Calculated properties

[PBEsol] CuSc2O (R3m, no. 160): average DOS within approximately ±0.2 eV of the Fermi level = 0.795 states/eV per atom, average electron speed at the Fermi level = 2.306 10⁵ m/s
[MS2] Mg2YAg (F-43m, no. 216): average DOS within approximately ±0.2 eV of the Fermi level = 0.585 states/eV per atom, average electron speed at the Fermi level = 4.381 10⁵ m/s
[r2SCAN+SOC] BeZnPb2Sb3P (P1, no. 1): average DOS within approximately ±0.2 eV of the Fermi level = 0.104 states/eV per atom
[PBEsol] HgPbSn2Te4 (P2/m): average DOS within approximately ±0.2 eV of the Fermi level = 0.329 states/eV per atom, G_VRH = 14.39 GPa, modulus of elasticity (Hill average) = 39.18 GPa, Poisson's ratio (Voigt–Reuss–Hill average) = 0.362, vL (polycrystal) = 2.912 km/s, S-wave velocity of the polycrystalline material = 1.355 km/s
[SG4] Hf4RhCd (P4/mmm, no. 123): average DOS within approximately ±0.2 eV of the Fermi level = 0.673 states/eV per atom
[r2SCAN] Zr4NiGe (I422, no. 97): average DOS within approximately ±0.2 eV of the Fermi level = 1.093 states/eV per atom, ħω_p (directional average) = 2.989 eV, ħω_p,ab = 2.799 eV, intraband plasma frequency ωp (E ∥ c) = 3.336 eV, orientation-averaged ρλ product = 15.63 10⁻¹⁶ Ω m², ρλ perpendicular to the c-axis = 16.37 10⁻¹⁶ Ω m²
[rVV10] Mo3S5Se (Cm, no. 8): average DOS within approximately ±0.2 eV of the Fermi level = 0.484 states/eV per atom, G_VRH = 31.11 GPa, modulus of elasticity (Hill average) = 77.78 GPa, Poisson's ratio (Voigt–Reuss–Hill average) = 0.250
[BLYP] Zr4CO (P2/m, no. 10): average DOS within approximately ±0.2 eV of the Fermi level = 0.967 states/eV per atom
[PBEsol] InGa2AlN2Sb2 (Pm): average DOS within approximately ±0.2 eV of the Fermi level = 0.301 states/eV per atom
[AM05] orthorhombic nickel monogermanide, -0.8% (010) biaxial strain: average DOS within approximately ±0.2 eV of the Fermi level = 0.290 states/eV per atom, strain-induced change in total energy = 0.493 meV per atom, average in-plane stress (tensile positive) = -1.031 GPa
[r2SCAN] diindium selenide (P-3m1, no. 164), using the In2Te cell parameters: average DOS within approximately ±0.2 eV of the Fermi level = 0.189 states/eV per atom, average electron speed at the Fermi level = 6.001 10⁵ m/s
[HSE06] Mg2PtAg (Fm-3m): average DOS within approximately ±0.2 eV of the Fermi level = 0.261 states/eV per atom, average electron speed at the Fermi level = 12.64 10⁵ m/s
[AM05] CoAu2CuSn2 (Immm), +1.5% uniaxial strain along [100], other dimensions held (remark: not the ground state): average DOS within approximately ±0.2 eV of the Fermi level = 0.675 states/eV per atom, near-EF spin polarization = -36.95 %, maximum site-projected spin moment = 0.922 Bohr magnetons
[PBEsol] dititanium carbide (P-31m, no. 162): average DOS within approximately ±0.2 eV of the Fermi level = 0.992 states/eV per atom
[SOGGA] copper germanium sulphide (Imm2, no. 44), under uniaxial strain of -1.2% in the [001] direction: average DOS within approximately ±0.2 eV of the Fermi level = 0.091 states/eV per atom, strain-induced change in total energy = 0.493 meV per atom, uniaxial stress (tension positive) = -0.633 GPa
[rSCAN] niobium gallium carbide (R3m, no. 160): average DOS within approximately ±0.2 eV of the Fermi level = 0.382 states/eV per atom, average electron speed at the Fermi level = 4.939 10⁵ m/s
[PBEsol] bismuth oxytelluride (I4/mmm, no. 139), +1.6% (001) biaxial strain: average DOS within approximately ±0.2 eV of the Fermi level = 0.059 states/eV per atom, strain-induced change in total energy = 5.317 meV per atom, average in-plane stress (tensile positive) = 2.634 GPa
[rMS-RPBEl] Ba2Ag2SnAs (P-6m2, no. 187): average DOS within approximately ±0.2 eV of the Fermi level = 0.552 states/eV per atom
[r2SCAN+SOC] CaMg6Sc (P-6m2): average DOS within approximately ±0.2 eV of the Fermi level = 0.740 states/eV per atom
[HSE06] InGaTe (P3m1, no. 156), under uniaxial strain of -1% in the [0001] direction: average DOS within approximately ±0.2 eV of the Fermi level = 0.215 states/eV per atom, average electron speed at the Fermi level = 6.992 10⁵ m/s, strain-induced change in total energy = -0.099 meV per atom, uniaxial stress (tension positive) = 0.042 GPa
[r2SCAN] Ti3Mo3Ge2Si (P-62m, no. 189): average DOS within approximately ±0.2 eV of the Fermi level = 0.761 states/eV per atom
[r2SCAN+rVV10] SrCaIr2Fe2Si4 (C222, no. 21), using the SrCaIr2Fe2Ge4 cell parameters: average DOS within approximately ±0.2 eV of the Fermi level = 0.616 states/eV per atom
[PBEsol] AlZr4InC2 (P-6m2, no. 187): average DOS within approximately ±0.2 eV of the Fermi level = 0.312 states/eV per atom, G_VRH = 93.66 GPa, modulus of elasticity (Hill average) = 226.7 GPa, c11 = 272.7 GPa, c12 = 65.72 GPa, c13 = 65.77 GPa
[r2SCAN] MgY4Zn2Al (R-3m, no. 166): average DOS within approximately ±0.2 eV of the Fermi level = 0.849 states/eV per atom